First-principles data

An N vacancy (charge +1; 1.6 Å into the Al0.25Ga0.75N from the interface at the N face (000-1) of GaN; nearest its centre are Ga at 2.0 Å, Ga at 2.0 Å and Ga at 2.0 Å) in a stack of pseudomorphic Al0.25Ga0.75N on GaN(0001) was studied in PBEsol on HSE06 geometries (remark: atoms' shifts narrowly missed their lab check; one small model of the interface; the alloy is an ordered stand-in), where its initial-state Ga 2p binding-energy shift caused by the defect (mean over 3 atoms 2.0 Å from the defect's centre) equals 0.89 eV, its initial-state Al 2p binding-energy shift caused by the defect (one atom 2.0 Å from the defect's centre) equals 1.07 eV, its initial-state N 1s binding-energy shift caused by the defect (mean over 5 atoms 3.1 Å from the defect's centre) equals 0.49 eV, its initial-state N 1s binding-energy shift caused by the defect (mean over 5 atoms 3.2 Å from the defect's centre, the lower in value of 2 sorts there) equals 0.47 eV, its initial-state N 1s binding-energy shift caused by the defect (one atom 3.2 Å from the defect's centre, the higher in value of 2 sorts there) equals 0.56 eV and its initial-state Ga 2p binding-energy shift caused by the defect (one atom 3.2 Å from the defect's centre) equals 0.37 eV.
A Ga vacancy with added H (charge -2; 3.0 Å into the amorphous InGa3Zn2O8 from the interface; nearest its centre are H at 0.4 Å, O at 1.2 Å and O at 1.9 Å) in a stack of amorphous InGa₃Zn₂O₈ with an amorphous HfO₂ overlayer was studied in PBEsol on HSE06 geometries (remark: atoms' shifts narrowly missed their lab check; one small model of the interface; includes a wider rearrangement of the stack; an unsure alignment), where its initial-state Ga 2p binding-energy shift caused by the defect (mean over 2 atoms 3.3 Å from the defect's centre) equals -0.48 eV, its initial-state O 1s binding-energy shift caused by the defect (one atom 3.3 Å from the defect's centre) equals -0.17 eV, its initial-state O 1s binding-energy shift caused by the defect (one atom 3.5 Å from the defect's centre) equals -0.40 eV, its initial-state Hf 4f binding-energy shift caused by the defect (one atom 3.7 Å from the defect's centre) equals 0.07 eV and its initial-state Ga 2p binding-energy shift caused by the defect (one atom 3.9 Å from the defect's centre) equals -0.09 eV.
Within PBEsol on HSE06 geometries, a Ga dangling bond (backed by two As and one O) (charge -1; 0.2 Å into the GaAs from the interface; nearest its centre are Ga at 0.0 Å, O at 2.3 Å and As at 2.6 Å) in a stack of Ga-terminated GaAs(001) capped with Al₂O₃ (remark: atoms' shifts narrowly missed their lab check; one small model of the interface; includes a wider rearrangement of the stack) is found to have an initial-state Ga 2p binding-energy shift caused by the defect (one atom 0.0 Å from the defect's centre) of -0.70 eV, an initial-state O 1s binding-energy shift caused by the defect (one atom 2.3 Å from the defect's centre) of -0.71 eV, an initial-state As 3d binding-energy shift caused by the defect (one atom 2.6 Å from the defect's centre) of -0.28 eV, an initial-state As 3d binding-energy shift caused by the defect (one atom 2.7 Å from the defect's centre) of -0.43 eV, an initial-state O 1s binding-energy shift caused by the defect (one atom 3.0 Å from the defect's centre) of -0.51 eV and an initial-state Al 2p binding-energy shift caused by the defect (one atom 3.1 Å from the defect's centre) of -0.90 eV.
An N vacancy (charge -1; 3.3 Å into the Al0.25Ga0.75N from the interface at the N face (000-1) of Al0.25Ga0.75N; nearest its centre are Ga at 1.8 Å, Ga at 1.9 Å and Ga at 1.9 Å) in a stack of slab of Al₀.₂₅Ga₀.₇₅N with Si₃N₄-covered polar faces was studied in PBEsol on HSE06 geometries (remark: atoms' shifts narrowly missed their lab check; one small model of the interface), where its initial-state Ga 2p binding-energy shift caused by the defect (one atom 1.8 Å from the defect's centre) equals 0.02 eV, its initial-state Ga 2p binding-energy shift caused by the defect (one atom 1.9 Å from the defect's centre, the lower in value of 2 sorts there) equals -0.12 eV, its initial-state Ga 2p binding-energy shift caused by the defect (one atom 1.9 Å from the defect's centre, the higher in value of 2 sorts there) equals 0.07 eV, its initial-state N 1s binding-energy shift caused by the defect (one atom 2.5 Å from the defect's centre) equals -1.70 eV, its initial-state Al 2p binding-energy shift caused by the defect (one atom 2.7 Å from the defect's centre) equals -0.69 eV and its initial-state N 1s binding-energy shift caused by the defect (one atom 2.9 Å from the defect's centre) equals -0.14 eV.
An O vacancy with added F (charge +1; 6.4 Å into the amorphous InGaZnO4 from the interface; nearest its centre are F at 0.0 Å, Ga at 1.9 Å and In at 2.2 Å) in a stack of amorphous InGaZnO₄ with an amorphous SiO₂ overlayer was studied in PBEsol on HSE06 geometries (remark: atoms' shifts narrowly missed their lab check; one small model of the interface), where its initial-state Ga 2p binding-energy shift caused by the defect (one atom 1.9 Å from the defect's centre) equals 0.70 eV, its initial-state In 3d binding-energy shift caused by the defect (one atom 2.2 Å from the defect's centre) equals 0.51 eV, its initial-state Zn 2p binding-energy shift caused by the defect (one atom 2.6 Å from the defect's centre) equals 0.58 eV, its initial-state O 1s binding-energy shift caused by the defect (one atom 2.8 Å from the defect's centre, the lower in value of 2 sorts there) equals 0.39 eV, its initial-state O 1s binding-energy shift caused by the defect (one atom 2.8 Å from the defect's centre, the higher in value of 2 sorts there) equals 0.64 eV and its initial-state O 1s binding-energy shift caused by the defect (one atom 2.9 Å from the defect's centre, the 3rd highest in value of 3 sorts there) equals 0.17 eV.